Compound  Symmetry  System  Functional  Remark  Result  experimental value
monoclinic ZrSiP2  Pm, #6  -  HSE06  -  softest optical mode frequency at q = 0 (negative if unstable) 129.8 cm^-1  -
Au2CdSnS3Se  Cm  -  r2SCAN  -  softest optical mode frequency at q = 0 (negative if unstable) 16.75 cm^-1  -
tetragonal lanthanum nickel borocarbide  I4/mmm, #139  on the lattice of LaIr2B2C  r2SCAN  -  softest optical mode frequency at q = 0 (negative if unstable) 112.1 cm^-1  -
trigonal GaAl2N3  P3m1, #156  +2% biaxial strain in the (0001) plane  PBEsol  -  softest optical mode frequency at q = 0 (negative if unstable) 147.7 cm^-1; average κL at 300 K 104.5 W/(m·K); κ_lat ⊥ c at 300 K 125.2 W/(m·K); lattice thermal conductivity in the c direction at 300 K 63.19 W/(m·K); average lattice thermal conductivity of the isotopically pure crystal at 300 K 109.6 W/(m·K)  -
tetragonal NOIF4  I4cm, #108  at 3 GPa  HSE06+D3  -  softest optical mode frequency at q = 0 (negative if unstable) 66.16 cm^-1  -
tetragonal MgNb2Ni3  P4/mmm, #123  -0.8% biaxial strain in the (001) plane  HSEsol  -  softest optical mode frequency at q = 0 (negative if unstable) 98.74 cm^-1  -
monoclinic Sn5GeAs6  Cm, #8  -  r²SCAN+D3(BJ)  -  softest optical mode frequency at q = 0 (negative if unstable) 45.66 cm^-1  -
ZnCN2  I-42d  at 4 GPa  MACE-MPA-0 (machine-learned potential)  -  softest optical mode frequency at q = 0 (negative if unstable) 48.40 cm^-1  -
trigonal CuAsSe  P-3m1, #164  -  r2SCAN  -  softest optical mode frequency at q = 0 (negative if unstable) 50.61 cm^-1  -
tetragonal germanium disulfide  I-42d, #122  +1.5% biaxial strain in the (001) plane  LDA  doubtful: it relaxed to a cell whose proportions differ from the given one's by over 8%  softest optical mode frequency at q = 0 (negative if unstable) 96.09 cm^-1  -
WN2  P-6m2  +2.4% biaxial strain in the (10-10) plane, other dimensions held  r2SCAN  -  softest optical mode frequency at q = 0 (negative if unstable) 520.4 cm^-1; one-third of the trace of the high-frequency dielectric tensor 14.01; isotropically averaged refractive index n(λ → ∞) 3.742  -
pyrite-type SnO2  Pa-3  +0.75% shear strain between [110] and [001]  r2SCAN  -  softest optical mode frequency at q = 0 (negative if unstable) 108.0 cm^-1  -
monoclinic BiSbTe2Br2  Pm, #6  -  rVV10  -  softest optical mode frequency at q = 0 (negative if unstable) 47.06 cm^-1  -
Ba2PbF6  Immm  -  SevenNet-l3i5+D3(BJ) (machine-learned potential)  -  softest optical mode frequency at q = 0 (negative if unstable) 16.31 cm^-1  -
monoclinic MgZnHfTiN4  P2/m, #10  -1.2% biaxial strain in the (001) plane  r2SCAN  -  softest optical mode frequency at q = 0 (negative if unstable) -186.5 cm^-1  -
trigonal Ca2Au2AsP  P3m1, #156  -  PBEsol  -  softest optical mode frequency at q = 0 (negative if unstable) 21.75 cm^-1  -
orthorhombic Ca2Rh2Hg  Immm, #71  on the lattice of Ca2Rh2Zn  r2SCAN  -  softest optical mode frequency at q = 0 (negative if unstable) 67.07 cm^-1  -
Ti2Cr  Cmcm  +2.4% uniaxial strain along [010]  HSE06  -  softest optical mode frequency at q = 0 (negative if unstable) 98.61 cm^-1  -
orthorhombic LaInSiSn  Pmmm, #47  -  PBEsol  -  softest optical mode frequency at q = 0 (negative if unstable) -44.85 cm^-1  -
10H-silicon carbide  P3m1, #156  +0.5% biaxial strain in the (10-10) plane  PBEsol  -  softest optical mode frequency at q = 0 (negative if unstable) 89.02 cm^-1; one-third of the trace of the high-frequency dielectric tensor 7.210; isotropically averaged refractive index n(λ → ∞) 2.685  unstrained SiC (trigonal): refractive index 2.654 (293 K); unstrained SiC (α): electronic permittivity 6.7 (from n squared)
rhombohedral Zr2GaC  R-3m, #166  -  PBEsol  -  softest optical mode frequency at q = 0 (negative if unstable) 122.6 cm^-1; phonon-limited basal-plane resistivity at 300 K 15.74 micro-ohm cm; c-axis ρe-ph at 300 K 50.76 micro-ohm cm; e-ph coupling constant 0.320; electronic MFP λe (T = 300 K) 8.703 nm  -
TlAgCd2F4Cl2  I4mm  at 1 GPa  HSE06  doubtful: it relaxed to a cell whose proportions differ from the given one's by over 8%  softest optical mode frequency at q = 0 (negative if unstable) -68.12 cm^-1  -
monoclinic Ir4Cd4AlB  C2/m, #12  on the lattice of Ir4In4AlB  PET-OMAD-S (machine-learned potential)  -  softest optical mode frequency at q = 0 (negative if unstable) 59.69 cm^-1  -
hexagonal MoAl3  P63/mmc, #194  -  EAM (force field)  -  softest optical mode frequency at q = 0 (negative if unstable) 60.22 cm^-1  -
PdAl2  Fm-3m  +4.5% shear strain between [110] and [001]  EAM (force field)  -  softest optical mode frequency at q = 0 (negative if unstable) 203.5 cm^-1  -
CsRbHOCl  P1  +0.75% biaxial strain in the (001) plane  r2SCAN  -  softest optical mode frequency at q = 0 (negative if unstable) 30.37 cm^-1  -
orthorhombic Cd2ZnSeTe2  C222, #21  -  PET-OMAD-S (machine-learned potential)  -  softest optical mode frequency at q = 0 (negative if unstable) 20.94 cm^-1  -
orthorhombic CsHO  Cmc21, #36  +3% biaxial strain in the (001) plane, other dimensions held  r²SCAN+D3(BJ)  -  softest optical mode frequency at q = 0 (negative if unstable) 47.25 cm^-1; one-third of the trace of the high-frequency dielectric tensor 2.711; isotropically averaged refractive index n(λ → ∞) 1.647  -
orthorhombic Ta2Au  Fmmm, #69  on the lattice of Ta2Pd  r2SCAN  -  softest optical mode frequency at q = 0 (negative if unstable) 77.85 cm^-1  -
orthorhombic Mg3RhGa2  Immm, #71  -2% uniaxial strain along [100]  PBEsol  -  softest optical mode frequency at q = 0 (negative if unstable) 72.32 cm^-1  -
NbCuIn2  P4/mmm  -  MACE-MPA-0 (machine-learned potential)  -  softest optical mode frequency at q = 0 (negative if unstable) 98.82 cm^-1  -
rhombohedral aluminum monoxycarbide  R-3m, #166  -  PBEsol  -  softest optical mode frequency at q = 0 (negative if unstable) 146.0 cm^-1  -